According to DD-PBE0, nitrogen incorporated in place of oxygen in an amorphous oxide of In, Ga and Zn in the atomic ratio 4:1:1 (site-averaged) (remark: a learned potential made the glass; not checked against measurements, and a related check on crystals missed; a single hole may be bound too weakly) has an effective electron–electron correlation energy U of 0.10 eV.

At the TASK level, an N vacancy near the interface of Si3N4 deposited on the polar faces of Al0.25Ga0.75N (0.8 Å into Al0.25Ga0.75N from interface 2, N-polarity (000-1) face of Al0.25Ga0.75N touching Si3N4, 3 bonds to Ga and 1 to Si) (remark: one site in one model; the same calculation in HSE06 missed its lab check) shows an effective correlation energy U for defect charge q = +2 of -0.66 eV, an effective correlation energy U for defect charge q = +1 of 2.59 eV, an effective correlation energy U for defect charge q = 0 of 0.15 eV and an effective correlation energy U for defect charge q = -1 of 1.26 eV.

At the DFT (r2SCAN) level, N on O's site in amorphous In-Ga oxide (In:Ga = 3:1) (at an O site originally bonded to Ga at 1.82 Å, In at 2.23 Å, In at 2.24 Å) (remark: a learned potential made the glass; not checked against measurements, and a related check on crystals missed; a single hole may be bound too weakly; one site in one model) shows an effective electron–electron correlation energy U of 0.09 eV.

According to DD-PBE0, N on O's site in amorphous In-Ga-Zn oxide (In:Ga:Zn = 1:4:1) (at an O site originally bonded to Ga at 1.88 Å, Ga at 1.89 Å, Ga at 2.00 Å) (remark: a learned potential made the glass; not checked against measurements, and a related check on crystals missed; a single hole may be bound too weakly; one site in one model; may include the glass's own relaxation; includes a lasting rearrangement of the glass) has an effective electron–electron correlation energy U of -0.29 eV.

At the DD-PBE0 level, interstitial O2 in low-density a-InGaZnO4 (4.75 g/cm³) (site beside a cavity, triplet O2 when q = 0, no metal–O bond at either end) (remark: a learned potential made the glass; not checked against measurements, and a related check on crystals missed; one site in one model) shows an effective electron–electron correlation energy U of 0.27 eV.

At the DFT (r2SCAN) level, nitrogen incorporated in place of oxygen in an amorphous oxide of In, Ga and Zn in the atomic ratio 5:1:3 (parent site O, CN = 3: Ga (1.85 Å), Zn (1.94 Å), Zn (1.95 Å)) (remark: a learned potential made the glass; not checked against measurements, and a related check on crystals missed; a single hole may be bound too weakly; one site in one model) shows an effective electron–electron correlation energy U of 0.26 eV.

According to DFT (r2SCAN), an O vacancy close to the interface between SiO2 and 4H-SiC(11-20) (2-coordinated site (all Si) in amorphous SiO2, 1.7 Å away from interface 2) (remark: one site in one model; the defect moves or rebonds away from this site; the same calculation in HSE06 missed its lab check) has an effective correlation energy U for defect charge q = +1 of -0.07 eV and an effective correlation energy U for defect charge q = 0 of 2.30 eV.

According to hybrid DFT (HSE06), interstitial H near the interface of HfO2/SiO2 on Si0.75Ge0.25(001) strained to Si (6.6 Å into the Si0.75Ge0.25 from interface 4, the lower (001) face of Si0.75Ge0.25 against SiO2, bonded to 2 Si at charge +1, bonded to 1 Si at charge -1) (remark: one site in one model; this method missed its lab check) has an effective correlation energy U for defect charge q = 0 of -0.27 eV.

According to HSE06 (relaxed in HSE06), nitrogen incorporated in place of oxygen in an amorphous oxide of In, Ga and Zn in the atomic ratio 3:1:1 (oxygen position formerly bound to one gallium (2.00 Å) and three indium atoms (2.19, 2.32, 2.34 Å)) (remark: a learned potential made the glass; not checked against measurements, and a related check on crystals missed; one site in one model) has an effective electron–electron correlation energy U of -0.23 eV.

At the TASK level, interstitial H near the interface of amorphous Al2O3 on β-Ga2O3(-201) (site in a-Al2O3 at 5.3 Å from interface no. 1, bound to 1 O in the +1 state and to 2 Al in the -1 state) (remark: one site in one model; the same calculation in HSE06 missed its lab check) shows an effective correlation energy U for defect charge q = 0 of -4.63 eV.

At the HISS level, O_i point defect near the interface of a-SiO2 on a-InGaZnO4 (site in a-SiO2 at 1.6 Å from interface no. 2, bound to 2 O in the +2 state and to 2 Si in the -2 state) (remark: one site in one model; the defect moves or rebonds away from this site; not converged with the cell's size; its depth differs with its charge; the same calculation in HSE06 missed its lab check) shows an effective correlation energy U for defect charge q = 0 of 3.13 eV.

According to DD-PBE0, nitrogen incorporated in place of oxygen in an amorphous oxide of In, Ga and Zn in the atomic ratio 5:1:6 (where the removed O had bonds to In (2.03 and 2.09 Å) and Zn (2.05 and 2.44 Å)) (remark: a learned potential made the glass; not checked against measurements, and a related check on crystals missed; a single hole may be bound too weakly; one site in one model) has an effective electron–electron correlation energy U of -0.36 eV.